Relaxed structures from a DFT study of these cases:
- an O vacancy with added F near the interface of amorphous Al2O3 on SnO(001)
- an O vacancy near the interface of amorphous Al2O3 on SnO(001)

They can include metastable forms and reference structures, such as a clean host or a free molecule. Learned potentials proposed many of the starting structures, and made any amorphous part.

A periodic cell (Al50FO122Sn48, net moment 1 μB), relaxed in r2SCAN+rVV10:
221
Lattice="10.7281 0 0 0 10.7281 0 0 0 28.4067" pbc="T T T"
Sn 7.077 2.038 1.713
Sn 4.505 4.699 1.717
Sn 9.928 4.803 1.698
Sn 7.133 7.434 1.692
Sn 9.69 10.19 1.718
Sn 1.737 2.112 1.766
Sn 1.787 7.524 1.902
Sn 4.272 10.075 1.908
O 8.53 3.43 2.738
O 3.196 6.118 2.828
O 8.572 6.119 2.829
O 5.688 8.703 2.848
O 5.646 0.657 2.865
O 0.296 0.818 2.872
O 5.846 3.337 2.948
O 3.166 3.419 2.937
O 5.888 6.022 2.857
O 0.533 6.188 2.941
O 8.382 8.801 2.897
O 0.33 8.875 2.869
O 2.961 0.741 2.996
O 8.323 0.765 2.965
O 0.476 3.499 2.967
O 3.011 8.771 3.157
Sn 9.753 2.139 4.04
Sn 7.225 4.728 3.996
Sn 9.778 7.482 4.043
Sn 4.431 2.066 4.1
Sn 1.839 4.778 4.085
Sn 4.501 7.354 4.089
Sn 7.038 10.1 4.058
Sn 1.595 10.194 4.139
Sn 1.814 1.988 6.541
Sn 7.175 1.956 6.535
Sn 4.605 4.625 6.543
Sn 9.967 4.672 6.531
Sn 1.865 7.348 6.541
Sn 7.227 7.32 6.537
Sn 4.432 9.988 6.542
Sn 9.79 10.033 6.537
O 8.599 3.312 7.619
O 5.808 8.641 7.648
O 0.438 8.702 7.638
O 3.077 0.618 7.703
O 5.763 0.591 7.658
O 8.442 0.634 7.739
O 0.401 0.655 7.658
O 0.545 3.337 7.742
O 3.234 3.298 7.664
O 0.599 6.017 7.721
O 3.275 5.983 7.651
O 5.961 5.955 7.711
O 8.638 5.998 7.674
O 8.492 8.673 7.734
O 5.916 3.275 7.756
O 3.131 8.659 7.774
Sn 4.497 1.939 8.843
Sn 9.857 1.98 8.83
Sn 7.294 4.63 8.837
Sn 1.923 4.657 8.839
Sn 4.552 7.304 8.839
Sn 9.912 7.344 8.838
Sn 1.751 10.02 8.835
Sn 7.115 9.998 8.841
Sn 1.919 1.819 11.229
Sn 10.08 4.461 11.249
Sn 2.04 7.188 11.249
Sn 7.263 1.829 11.298
Sn 4.758 4.498 11.262
Sn 7.3 7.207 11.283
Sn 4.537 9.878 11.29
Sn 9.874 9.925 11.253
O 3.365 3.145 12.327
O 0.472 0.5 12.386
O 8.71 3.167 12.398
O 3.422 5.836 12.399
O 8.784 5.85 12.406
O 0.53 8.541 12.353
O 5.922 8.548 12.428
O 3.151 0.487 12.462
O 5.842 0.488 12.455
O 8.51 0.473 12.498
O 0.671 3.167 12.488
O 0.752 5.863 12.47
O 6.102 5.859 12.506
O 3.23 8.52 12.532
O 6.029 3.178 12.55
O 8.605 8.509 12.577
Sn 10.049 7.184 13.373
Sn 2.098 4.447 13.528
Sn 4.575 1.833 13.624
Sn 9.97 1.839 13.611
Sn 7.409 4.494 13.624
Sn 4.66 7.176 13.617
Sn 1.831 9.906 13.574
Sn 7.194 9.893 13.627
O 10.62 4.628 15.621
Al 10.569 6.588 15.918
O 1.691 6.265 16.186
F 3.177 8.846 16.447
Al 1.447 4.539 16.591
O 0.293 8.211 16.757
O 9.004 6.075 16.881
Al 9.563 4.38 17.01
Al 2.151 7.602 17.192
O 8.951 0.001 17.312
O 0.63 1.672 17.276
O 2.666 3.623 17.307
O 3.542 0.864 17.358
O 8.682 2.937 17.504
O 5.857 3.926 17.647
Al 9.906 9.23 17.647
Al 3.931 9.994 17.605
Al 2.287 1.997 17.732
Al 9.768 1.5 17.842
O 8.296 8.5 17.937
O 5.622 9.416 17.954
O 0.239 4.675 18.079
Al 7.367 10.178 18.14
Al 7.041 2.872 18.307
Al 8.272 6.795 18.311
O 3.945 7.082 18.28
O 6.711 1.163 18.662
O 6.579 6.553 18.692
O 1.567 7.076 18.774
Al 5.422 7.872 18.863
O 2.793 9.528 18.925
Al 5.838 4.945 19.032
O 10.633 9.376 19.277
Al 0.372 5.839 19.411
O 9.569 1.222 19.565
O 2.231 1.812 19.619
Al 3.128 6.188 19.611
O 9.331 6.174 19.589
O 7.141 3.979 19.795
O 7.637 10.056 19.945
Al 1.436 8.528 19.973
Al 2.85 0.189 20.063
O 1.843 4.991 20.201
O 4.536 5.232 20.241
Al 6.391 0.712 20.43
Al 9.449 10.016 20.475
O 4.498 0.504 20.642
O 5.612 8.328 20.611
Al 2.066 3.249 20.7
O 0.429 7.222 20.857
O 2.928 7.381 20.971
Al 9.962 1.964 21.057
O 1.827 9.892 21.163
O 8.848 8.415 21.335
O 6.212 2.232 21.369
Al 9.336 6.632 21.381
O 0.579 2.966 21.541
Al 7.138 8.938 21.509
O 3.575 3.154 21.645
Al 7.236 3.801 21.59
O 10.013 0.341 21.82
O 8.832 3.074 21.829
Al 4.597 1.757 21.946
O 7.791 5.734 21.88
Al 4.406 7.886 21.865
Al 4.282 4.807 22.125
Al 1.398 6.328 22.096
O 6.785 10.616 22.073
O 10.506 5.481 22.34
O 4.918 6.426 22.632
Al 2.036 9.357 22.825
Al 10.073 3.815 22.95
O 5.933 4.255 22.948
O 2.594 5.213 22.86
O 3.806 9.149 22.954
Al 6.641 6.269 23.118
O 6.775 8.165 23.058
O 1.445 7.729 23.266
O 4.306 1.036 23.518
Al 7.314 0.53 23.599
Al 10.441 0.493 23.553
O 10.463 2.219 23.894
O 1.3 10.529 23.853
O 7.212 2.2 24.076
O 8.875 10.597 24.099
O 9.035 4.311 24.327
Al 4.599 9.884 24.377
O 3.926 3.582 24.616
Al 2.6 4.745 24.604
Al 5.78 3.268 24.653
O 7.067 6.542 24.814
O 6.34 10.317 24.795
Al 6.851 8.354 24.886
Al 1.381 7.349 24.988
Al 3.66 1.74 25.089
O 0.994 4.226 25.128
O 5.058 8.31 25.236
Al 8.304 2.895 25.42
O 2.828 6.34 25.416
O 10.589 6.638 25.463
Al 0.425 2.47 25.557
O 3.538 10.549 25.63
O 2.025 1.763 25.7
Al 9.998 4.949 25.692
O 1.381 8.828 25.831
Al 1.621 10.648 25.846
O 10.616 0.506 25.929
O 5.23 1.951 25.862
O 6.9 3.943 25.867
Al 9.021 10.507 25.897
O 8.384 8.773 25.994
Al 6.985 5.624 26.332
Al 4.245 7.136 26.318
Al 6.254 0.664 26.417
O 7.955 1.118 26.368
O 9.786 3.239 26.425
Al 9.504 7.468 26.679
O 8.687 5.884 26.832
O 5.475 6.139 26.97
O 3.364 8.177 27.445
Al 3.821 9.932 27.458
O 5.489 10.389 27.548
Al 1.526 8.615 27.658
O 2.056 10.346 27.687
O 10.585 8.095 27.866

A periodic cell (Al50FO122Sn48, charge -1), relaxed in r2SCAN+rVV10:
221
Lattice="10.7281 0 0 0 10.7281 0 0 0 28.4067" pbc="T T T"
Sn 7.203 2.092 1.688
Sn 4.645 4.796 1.703
Sn 10.078 4.833 1.676
Sn 7.236 7.493 1.672
Sn 9.793 10.207 1.711
Sn 1.866 2.16 1.761
Sn 1.879 7.585 1.908
Sn 4.347 10.163 1.871
O 8.685 3.457 2.716
O 5.742 0.748 2.843
O 0.405 0.845 2.839
O 8.703 6.148 2.77
O 3.328 6.212 2.823
O 5.773 8.794 2.811
O 8.427 0.794 2.946
O 6.002 3.425 2.922
O 3.315 3.508 2.902
O 6.019 6.113 2.883
O 8.464 8.822 2.91
O 0.407 8.904 2.905
O 3.065 0.838 3.037
O 0.627 3.525 2.981
O 0.658 6.211 2.952
O 3.086 8.855 3.159
Sn 9.879 2.167 4.019
Sn 7.374 4.784 3.972
Sn 9.874 7.5 4.038
Sn 7.124 10.155 4.034
Sn 4.565 2.157 4.08
Sn 1.983 4.833 4.076
Sn 4.614 7.453 4.077
Sn 1.698 10.255 4.146
Sn 1.907 2.116 6.576
Sn 7.279 2.069 6.585
Sn 10.089 4.727 6.564
Sn 4.736 4.83 6.579
Sn 7.336 7.439 6.582
Sn 1.978 7.48 6.579
Sn 9.872 10.093 6.591
Sn 4.523 10.189 6.582
O 8.724 3.362 7.649
O 3.345 3.496 7.613
O 5.912 8.826 7.616
O 0.485 0.726 7.658
O 5.841 0.775 7.737
O 0.73 6.086 7.709
O 8.768 6.057 7.661
O 3.419 6.192 7.691
O 0.536 8.773 7.69
O 8.52 0.684 7.751
O 3.164 0.816 7.767
O 0.658 3.407 7.803
O 6.036 3.462 7.754
O 6.093 6.142 7.804
O 8.591 8.726 7.808
O 3.229 8.858 7.763
Sn 9.979 2.046 8.889
Sn 4.588 2.161 8.872
Sn 7.429 4.746 8.882
Sn 2.046 4.778 8.878
Sn 10.032 7.395 8.873
Sn 4.668 7.513 8.877
Sn 7.203 10.112 8.889
Sn 1.841 10.155 8.878
Sn 10.233 4.494 11.379
Sn 4.876 4.806 11.377
Sn 2.185 7.436 11.386
Sn 7.42 7.398 11.43
Sn 9.887 10.024 11.407
Sn 2.132 1.963 11.476
Sn 7.231 2.018 11.49
Sn 4.662 10.209 11.499
O 3.304 3.638 12.115
O 8.938 5.894 12.448
O 0.427 0.567 12.524
O 8.814 3.208 12.455
O 6.178 3.561 12.523
O 0.906 5.952 12.463
O 3.607 6.242 12.542
O 0.696 8.635 12.478
O 6.061 8.843 12.484
O 8.474 0.545 12.556
O 3.362 8.915 12.622
O 0.75 3.234 12.702
O 6.28 6.196 12.747
O 8.771 8.556 12.65
O 5.836 0.761 12.829
Sn 10.202 7.242 13.45
Sn 2.252 4.641 13.595
Sn 10.007 1.945 13.736
Sn 7.52 4.666 13.707
Sn 1.903 10.166 13.706
Sn 4.828 7.49 13.782
Sn 7.248 10.069 13.865
Sn 4.462 1.702 14.213
O 4.978 0.084 15.394
O 0.003 4.734 15.58
Al 10.692 6.698 16.011
O 1.76 6.389 16.373
F 3.289 8.848 16.396
Al 1.512 4.628 16.616
O 0.28 8.314 16.793
Al 9.579 4.398 16.883
O 9.066 6.11 16.875
Al 4.344 10.242 16.866
O 0.569 1.512 17.173
O 2.621 3.476 17.176
O 8.877 0.005 17.269
O 8.617 2.975 17.3
Al 2.239 7.819 17.462
O 5.814 3.903 17.603
Al 9.843 9.263 17.643
Al 9.687 1.535 17.719
O 3.369 0.609 17.817
Al 2.146 1.929 17.764
O 8.251 8.48 17.912
O 5.633 9.388 17.869
O 0.211 4.545 18.044
Al 7.328 10.153 18.084
Al 7.033 2.859 18.241
Al 8.227 6.772 18.281
O 3.865 7.022 18.332
O 6.642 1.142 18.573
O 6.513 6.537 18.653
O 1.444 6.914 18.834
Al 5.334 7.873 18.793
O 2.376 9.195 18.754
Al 5.768 4.913 18.999
O 10.432 9.343 19.321
O 9.397 1.501 19.415
Al 0.277 5.693 19.391
Al 2.85 0.032 19.582
O 2.058 1.746 19.604
Al 3.009 6.096 19.623
O 9.248 6.079 19.574
O 7.071 3.93 19.758
O 7.548 10.027 19.909
Al 1.229 8.468 19.954
O 1.726 4.865 20.231
O 4.444 5.123 20.215
Al 6.279 0.664 20.327
O 4.413 0.388 20.489
Al 9.271 9.809 20.538
O 5.479 8.258 20.574
Al 1.935 3.121 20.726
O 0.278 7.192 20.905
Al 9.825 1.948 20.966
O 2.812 7.199 21.038
O 1.811 9.819 21.052
O 6.074 2.154 21.307
O 8.662 8.298 21.345
Al 9.245 6.528 21.37
Al 7.12 3.713 21.547
Al 6.957 8.862 21.487
O 0.452 2.87 21.593
O 3.458 3.041 21.644
O 9.857 0.298 21.702
Al 4.448 1.599 21.832
O 8.707 3 21.84
Al 4.292 7.769 21.84
O 7.694 5.648 21.864
O 6.662 10.547 22.031
Al 4.174 4.699 22.096
Al 1.328 6.27 22.068
O 10.422 5.396 22.333
O 4.827 6.319 22.617
Al 1.964 9.307 22.712
Al 9.978 3.73 22.924
O 5.844 4.161 22.927
O 2.494 5.118 22.863
O 3.725 9.05 22.919
O 6.634 8.087 23.039
Al 6.543 6.178 23.092
O 1.374 7.679 23.246
Al 10.349 0.438 23.421
Al 7.237 0.457 23.538
O 4.213 0.927 23.451
O 1.179 10.443 23.781
O 10.329 2.127 23.909
O 7.138 2.115 24.047
O 8.813 10.522 24.037
O 8.966 4.243 24.323
Al 4.526 9.807 24.303
Al 5.702 3.185 24.6
O 3.843 3.498 24.594
Al 2.513 4.66 24.592
O 6.273 10.236 24.747
O 6.998 6.467 24.783
Al 1.315 7.286 24.949
Al 6.771 8.276 24.854
Al 3.578 1.66 25.011
O 0.922 4.129 25.154
O 4.984 8.247 25.225
Al 8.236 2.822 25.376
O 2.753 6.263 25.403
O 10.534 6.557 25.455
O 1.944 1.667 25.633
Al 0.33 2.365 25.553
O 3.455 10.456 25.564
Al 9.943 4.863 25.681
O 5.146 1.855 25.799
O 6.816 3.861 25.831
O 1.292 8.758 25.814
Al 8.96 10.435 25.835
Al 1.531 10.569 25.781
O 10.545 0.428 25.968
O 8.331 8.699 25.96
Al 6.183 0.578 26.344
O 7.882 1.029 26.328
Al 6.92 5.543 26.293
Al 4.176 7.057 26.285
O 9.698 3.158 26.423
Al 9.45 7.394 26.659
O 8.615 5.815 26.822
O 5.417 6.073 26.948
Al 3.753 9.86 27.344
O 3.301 8.106 27.419
O 5.413 10.325 27.5
Al 1.462 8.56 27.627
O 2.012 10.282 27.652
O 10.538 7.996 27.87

A periodic cell (Al50FO122Sn48, charge -1), relaxed in r2SCAN+rVV10:
221
Lattice="10.7281 0 0 0 10.7281 0 0 0 28.4067" pbc="T T T"
Sn 7.066 1.938 1.679
Sn 1.732 1.961 1.716
Sn 4.507 4.574 1.682
Sn 9.926 4.693 1.652
Sn 7.146 7.351 1.659
Sn 9.707 10.07 1.661
Sn 1.83 7.366 1.84
Sn 4.305 9.937 1.865
O 8.517 3.347 2.721
O 5.9 5.921 2.803
O 8.584 6.033 2.8
O 0.361 8.741 2.8
O 5.652 0.557 2.855
O 0.294 0.682 2.859
O 8.319 0.683 2.937
O 5.83 3.239 2.943
O 3.151 3.266 2.898
O 0.46 3.365 2.927
O 3.22 5.947 2.851
O 0.551 6.054 2.919
O 5.729 8.595 2.876
O 8.415 8.719 2.89
O 2.957 0.593 2.97
O 3.037 8.61 3.153
Sn 9.749 2.024 3.993
Sn 1.837 4.63 4.041
Sn 7.226 4.636 3.951
Sn 9.811 7.374 3.989
Sn 7.06 10.007 4.032
Sn 4.418 1.935 4.058
Sn 4.517 7.225 4.067
Sn 1.607 10.04 4.086
Sn 1.741 1.879 6.533
Sn 7.101 1.907 6.527
Sn 4.525 4.543 6.534
Sn 9.887 4.598 6.521
Sn 1.802 7.243 6.532
Sn 7.167 7.272 6.529
Sn 4.377 9.907 6.536
Sn 9.737 9.957 6.53
O 5.699 0.535 7.636
O 3.15 3.191 7.646
O 8.515 3.263 7.625
O 0.385 8.599 7.614
O 3.016 0.508 7.698
O 0.339 0.554 7.671
O 8.378 0.584 7.709
O 0.461 3.237 7.712
O 0.527 5.918 7.714
O 3.202 5.874 7.662
O 5.888 5.9 7.676
O 8.567 5.947 7.66
O 5.756 8.583 7.657
O 8.439 8.625 7.739
O 5.832 3.218 7.759
O 3.077 8.554 7.751
Sn 4.425 1.857 8.832
Sn 9.785 1.906 8.819
Sn 1.842 4.549 8.826
Sn 7.211 4.582 8.826
Sn 4.487 7.22 8.831
Sn 9.85 7.268 8.827
Sn 1.695 9.911 8.828
Sn 7.059 9.948 8.831
Sn 1.762 1.762 11.274
Sn 9.91 4.456 11.292
Sn 1.893 7.125 11.326
Sn 7.124 7.229 11.34
Sn 9.712 9.913 11.287
Sn 7.089 1.86 11.37
Sn 4.584 4.486 11.35
Sn 4.39 9.848 11.382
O 3.204 3.073 12.323
O 0.391 8.482 12.328
O 0.316 0.453 12.4
O 8.539 3.194 12.445
O 8.606 5.882 12.377
O 2.995 0.424 12.507
O 5.683 0.511 12.488
O 8.357 0.497 12.484
O 0.491 3.107 12.457
O 0.577 5.795 12.481
O 3.249 5.776 12.496
O 5.932 5.872 12.519
O 5.774 8.561 12.513
O 5.853 3.193 12.63
O 3.082 8.463 12.586
O 8.464 8.545 12.568
Sn 9.879 7.177 13.406
Sn 9.82 1.834 13.648
Sn 1.892 4.381 13.607
Sn 1.664 9.844 13.623
Sn 4.396 1.819 13.678
Sn 7.25 4.532 13.695
Sn 4.497 7.152 13.728
Sn 7.069 9.915 13.692
O 10.357 4.609 15.591
Al 10.414 6.489 15.922
O 1.514 6.102 16.007
Al 1.208 4.341 16.654
O 0.138 8.05 16.698
O 8.832 6.163 16.855
Al 1.942 7.553 16.905
O 0.631 2.403 17.048
Al 9.361 4.499 17.057
F 0.934 10.407 17.076
Al 2.742 9.938 17.236
O 9.085 0.189 17.263
O 8.548 3.028 17.405
O 2.699 3.881 17.403
O 5.856 4.131 17.614
Al 10.159 9.445 17.59
O 3.211 0.826 17.704
Al 9.823 1.754 17.684
Al 2.257 2.283 17.87
O 0.104 4.827 18.043
O 8.578 8.687 17.993
O 5.99 9.472 17.966
Al 7.539 10.273 18.158
Al 6.973 3.036 18.339
Al 8.402 7.007 18.349
O 4.396 6.782 18.437
O 1.755 7.038 18.645
O 6.815 1.31 18.707
Al 5.567 8.057 18.835
O 6.794 6.752 18.869
O 2.861 9.44 18.943
Al 5.771 5.257 18.951
O 0.038 9.429 19.306
O 9.894 1.631 19.381
Al 0.453 5.957 19.365
Al 3.218 6.167 19.576
O 9.421 6.264 19.595
Al 3.034 0.32 19.747
O 2.229 1.998 19.682
O 7.087 4.144 19.772
Al 1.596 8.589 19.943
O 7.844 10.229 20.006
O 1.84 5.05 20.247
O 4.55 5.171 20.349
Al 6.473 0.806 20.405
Al 9.572 9.903 20.515
O 4.584 0.627 20.565
O 5.683 8.462 20.648
Al 2.106 3.346 20.84
O 0.534 7.301 20.783
O 2.995 7.396 20.943
Al 10.036 2.099 20.972
O 1.97 10.015 21.098
O 6.28 2.31 21.406
Al 9.397 6.663 21.37
O 8.913 8.437 21.385
Al 7.269 3.906 21.527
Al 7.195 9.022 21.514
O 10.041 0.445 21.709
O 0.626 3.035 21.695
O 3.601 3.183 21.783
O 8.877 3.172 21.788
Al 4.458 7.941 21.82
Al 4.653 1.793 21.918
O 7.861 5.791 21.901
Al 1.495 6.4 22.014
Al 4.357 4.865 22.142
O 6.786 10.678 22.09
O 10.579 5.582 22.345
O 4.984 6.511 22.653
Al 2.117 9.475 22.738
Al 10.118 3.897 22.918
O 2.65 5.287 22.867
O 3.873 9.191 22.948
O 6.007 4.34 22.993
Al 6.707 6.34 23.118
O 6.884 8.238 23.082
O 1.515 7.828 23.198
Al 10.486 0.589 23.422
O 4.392 1.07 23.515
Al 7.383 0.606 23.573
O 1.32 10.603 23.814
O 10.422 2.266 23.955
O 7.293 2.26 24.095
O 8.962 10.669 24.066
O 9.117 4.401 24.331
Al 4.688 9.967 24.313
Al 5.865 3.346 24.641
O 3.996 3.652 24.646
Al 2.661 4.803 24.588
O 7.133 6.612 24.829
O 6.429 10.386 24.802
Al 1.461 7.423 24.898
Al 6.937 8.425 24.878
Al 3.737 1.819 25.054
O 1.073 4.27 25.158
O 5.145 8.4 25.263
Al 8.404 2.972 25.383
O 2.898 6.411 25.388
O 10.689 6.703 25.454
Al 0.476 2.507 25.569
O 3.598 10.587 25.584
O 2.094 1.811 25.66
Al 10.1 5.01 25.681
O 1.432 8.892 25.781
Al 1.671 10.714 25.771
O 5.298 2.012 25.856
O 6.988 4.003 25.879
Al 9.109 10.589 25.861
O 10.697 0.57 26.024
O 8.491 8.848 25.995
Al 7.07 5.687 26.326
Al 4.328 7.176 26.275
Al 6.328 0.724 26.394
O 8.031 1.165 26.388
O 9.856 3.318 26.446
Al 9.607 7.539 26.651
O 8.773 5.969 26.846
O 5.551 6.196 26.987
Al 3.894 9.964 27.322
O 3.425 8.21 27.413
Al 1.61 8.67 27.564
O 5.522 10.496 27.566
O 2.154 10.382 27.667
O 10.696 8.126 27.88

A periodic cell (Al50FO122Sn48, charge +1), relaxed in HSE06+D3(BJ):
221
Lattice="10.7281 0 0 0 10.7281 0 0 0 28.4067" pbc="T T T"
Sn 7.127 1.96 1.719
Sn 4.567 4.639 1.704
Sn 9.977 4.731 1.693
Sn 7.173 7.366 1.693
Sn 9.717 10.121 1.725
Sn 1.778 2.054 1.761
Sn 1.824 7.485 1.882
Sn 4.302 10.019 1.899
O 8.588 3.353 2.738
O 8.627 6.04 2.824
O 3.249 6.076 2.791
O 5.711 8.637 2.835
O 5.673 0.586 2.872
O 0.329 0.763 2.86
O 5.906 3.267 2.947
O 3.227 3.375 2.927
O 5.942 5.954 2.864
O 0.591 6.14 2.925
O 8.407 8.722 2.912
O 0.354 8.82 2.878
O 2.993 0.696 3.001
O 8.352 0.69 2.99
O 0.531 3.446 2.978
O 3.034 8.722 3.158
Sn 9.802 2.071 4.025
Sn 1.9 4.732 4.047
Sn 7.28 4.655 3.976
Sn 9.825 7.407 4.021
Sn 7.064 10.024 4.045
Sn 4.475 2.009 4.076
Sn 4.536 7.292 4.055
Sn 1.632 10.137 4.117
Sn 7.174 1.924 6.527
Sn 1.809 1.966 6.534
Sn 4.608 4.613 6.527
Sn 9.97 4.633 6.52
Sn 1.864 7.331 6.528
Sn 7.228 7.293 6.524
Sn 4.428 9.976 6.533
Sn 9.787 9.994 6.532
O 0.396 0.621 7.635
O 3.237 3.288 7.639
O 8.603 3.269 7.606
O 3.283 5.973 7.63
O 8.645 5.955 7.649
O 5.806 8.621 7.619
O 0.434 8.669 7.631
O 3.071 0.609 7.695
O 5.755 0.57 7.651
O 8.436 0.591 7.722
O 0.548 3.304 7.736
O 5.92 3.255 7.73
O 5.968 5.937 7.699
O 0.608 5.985 7.692
O 8.489 8.629 7.728
O 3.128 8.649 7.754
Sn 4.498 1.926 8.805
Sn 9.858 1.94 8.798
Sn 1.93 4.636 8.798
Sn 7.298 4.6 8.798
Sn 4.554 7.289 8.801
Sn 9.915 7.3 8.804
Sn 1.751 9.995 8.805
Sn 7.113 9.962 8.809
Sn 1.845 1.847 11.248
Sn 7.195 1.852 11.308
Sn 10.017 4.474 11.251
Sn 4.694 4.552 11.258
Sn 1.975 7.238 11.256
Sn 7.258 7.248 11.302
Sn 4.47 9.935 11.307
Sn 9.808 9.924 11.296
O 3.296 3.203 12.288
O 0.401 0.507 12.391
O 8.647 3.171 12.379
O 0.698 5.87 12.413
O 3.372 5.896 12.38
O 8.739 5.856 12.385
O 0.477 8.541 12.374
O 5.867 8.595 12.407
O 3.079 0.54 12.467
O 5.77 0.538 12.459
O 8.436 0.477 12.488
O 0.604 3.18 12.487
O 5.965 3.23 12.515
O 6.052 5.911 12.494
O 3.178 8.575 12.513
O 8.556 8.507 12.6
Sn 10.005 7.167 13.389
Sn 2.031 4.493 13.507
Sn 4.504 1.898 13.61
Sn 9.905 1.861 13.606
Sn 7.351 4.524 13.604
Sn 4.605 7.223 13.589
Sn 1.776 9.933 13.59
Sn 7.128 9.92 13.629
O 10.596 4.67 15.67
Al 10.519 6.627 15.969
O 1.706 6.296 16.222
F 3.235 8.805 16.508
Al 1.402 4.575 16.636
O 0.011 8.222 16.668
O 8.925 6.06 16.909
Al 9.545 4.409 17.071
O 3.484 0.878 17.29
O 0.588 1.728 17.303
O 2.637 3.634 17.267
Al 2.539 7.382 17.268
O 8.891 0.037 17.352
O 8.669 2.964 17.557
Al 3.921 10.045 17.634
Al 2.257 2.018 17.728
O 5.841 3.945 17.712
Al 9.813 9.242 17.656
Al 9.741 1.517 17.882
O 8.204 8.538 18.017
O 5.597 9.451 17.995
O 0.236 4.744 18.109
Al 7.336 10.222 18.205
Al 8.262 6.825 18.339
O 4.013 7.023 18.313
Al 7.032 2.899 18.362
O 6.684 1.196 18.718
O 6.58 6.567 18.746
O 1.627 7.135 18.755
Al 5.47 7.912 18.915
O 2.845 9.573 18.973
Al 5.848 4.967 19.088
O 10.615 9.41 19.261
Al 0.394 5.923 19.421
O 9.572 1.235 19.603
O 2.255 1.849 19.622
O 9.348 6.232 19.602
Al 3.156 6.204 19.712
O 7.147 4.004 19.838
Al 1.432 8.597 19.928
O 7.635 10.112 20.001
Al 2.863 0.232 20.106
O 1.857 5.029 20.206
O 4.556 5.251 20.297
Al 6.387 0.75 20.487
Al 9.463 10.064 20.487
O 5.631 8.362 20.645
O 4.499 0.558 20.684
Al 2.077 3.284 20.711
O 0.469 7.266 20.83
O 2.968 7.413 21.008
Al 9.97 1.991 21.086
O 1.82 9.924 21.16
O 6.22 2.269 21.415
Al 9.339 6.672 21.386
O 8.865 8.454 21.352
O 0.582 3.011 21.529
Al 7.161 8.987 21.536
Al 7.246 3.834 21.628
O 3.573 3.192 21.673
O 10.029 0.372 21.843
O 8.842 3.108 21.842
O 7.805 5.771 21.901
Al 4.436 7.921 21.909
Al 4.603 1.807 21.978
Al 1.41 6.378 22.097
O 6.766 10.649 22.114
Al 4.294 4.838 22.171
O 10.519 5.534 22.327
O 4.934 6.457 22.67
Al 2.042 9.388 22.818
Al 10.088 3.862 22.937
O 2.6 5.259 22.87
O 5.946 4.292 22.973
O 3.81 9.191 22.966
Al 6.659 6.311 23.132
O 6.779 8.204 23.07
O 1.449 7.767 23.263
O 4.319 1.076 23.54
Al 10.452 0.532 23.577
Al 7.31 0.581 23.619
O 1.314 10.563 23.847
O 10.487 2.265 23.878
O 7.22 2.247 24.097
O 8.871 10.648 24.096
O 9.058 4.352 24.322
Al 4.609 9.938 24.375
O 3.937 3.626 24.618
Al 2.612 4.789 24.609
Al 5.791 3.311 24.67
O 7.082 6.594 24.821
O 6.347 10.362 24.815
Al 6.859 8.4 24.892
Al 1.399 7.386 24.98
Al 3.67 1.786 25.096
O 1.012 4.27 25.133
O 5.071 8.364 25.244
Al 8.318 2.948 25.415
O 2.845 6.382 25.415
Al 0.441 2.52 25.534
O 10.609 6.675 25.454
O 3.547 10.593 25.63
O 2.031 1.8 25.695
Al 10.016 4.989 25.683
O 1.396 8.866 25.817
Al 1.627 10.687 25.822
O 10.619 0.537 25.89
O 5.234 2.005 25.876
O 6.917 3.994 25.872
Al 9.017 10.552 25.883
O 8.403 8.816 25.992
Al 7.003 5.675 26.33
Al 4.263 7.178 26.31
Al 6.255 0.712 26.424
O 7.959 1.152 26.383
O 9.803 3.277 26.413
Al 9.529 7.51 26.66
O 8.709 5.929 26.827
O 5.495 6.191 26.973
O 3.373 8.213 27.436
Al 3.822 9.969 27.424
Al 1.542 8.652 27.628
O 5.471 10.466 27.568
O 2.064 10.379 27.677
O 10.614 8.117 27.856
